PBEsol on r2SCAN geometries gives one Al interstitial in phosphorus-doped silica glass with one P per eight Si (charge +2, Fermi level at the gap centre, ⟨lowest-energy site⟩ averaged over the simulation cells) (remark: not checked against measurements; the glass is a bond-switching model; charge or spin leaves the guest in some cells) a formation energy with μ_Al = E(bulk Al) of 1.15 eV and a formation energy with μ_Al set to the energy of an isolated Al atom of -2.66 eV.
r2SCAN+rVV10 predicts that Si2Cl6 adsorbed on fluorinated monoclinic HfO2(001), with 7.6 bridging F per nm² (coverage 0.95 per nm², intact) (remark: partly dissociated, with a bond stretched by over 18%; one of several forms of this termination; the surface is metastable, as it has a lower form) has a Bader net charge on the adsorbed molecule or its fragments of 0.20 e and a shift in the local vacuum level above the surface upon adsorption of 0.38 eV.
ωB97M-V//PBE0-D3(BJ) predicts that the gas-phase reaction Te(OtBu)2 → Te(OtBu) + OtBu (remark: not checked against measurements) has a reaction enthalpy for bond cleavage at 298 K of 239.1 kJ mol⁻¹, a ΔG (298 K, 1 bar) of 180 kJ mol⁻¹, a ΔG (500 K, 1 bar) of 138 kJ mol⁻¹ and a ΔG (700 K, 1 bar) of 96 kJ mol⁻¹.
DFT-r2SCAN predicts that CsCl-type LuPd (space group Pm-3m) (remark: not checked against measurements) has a squared Drude plasma energy of 51.1 eV².
B2GP-PLYP-D3(BJ)//ωB97X-D3(BJ) gives the gas-phase DEA pathway from SiF₃(OAc) to the fragment anion OAc⁻ and its neutral counterpart SiF₃ (remark: not checked against measurements) an Eth (thermochemical, 0 K) of 2.17 eV.
DFT-r2SCAN gives polar Pca2₁ HfO₂ containing Bi on 6.25% of cation sites together with compensating O-site vacancies on 1.56% of O sites (fully relaxed, single Hf₃₀Bi₂O₆₃ SQS) (remark: not checked against measurements) a mean electronic dielectric constant of 4.81.
PBE0-D3(BJ)//ωB97X-D3(BJ) gives gaseous GaCl(NMe2)2 (name: chlorobis(dimethylamido)gallium) (remark: not checked against measurements) an adiabatic IP of 7.63 eV, an adiabatic electron affinity (EA_a) of 0.65 eV and a VDE (anion) of 1.89 eV.
DD-r2SCAN gives an oxygen vacancy in cubic scandium oxide (space group Ia3̄, cubic) (ground-state configuration in each charge state) (remark: not checked against measurements) a lowest eigenvalue of the elastic dipole tensor in charge state +2, with the Fermi level at the VBM (positive for lattice expansion) of 1.0 eV, an elastic dipole tensor, middle principal component, q = +2, EF at VBM, positive if the defect expands the lattice of 3.5 eV and a maximum eigenvalue of the elastic dipole tensor Pij for q = +2 and EF = E_VBM (positive = expansive) of 6.2 eV.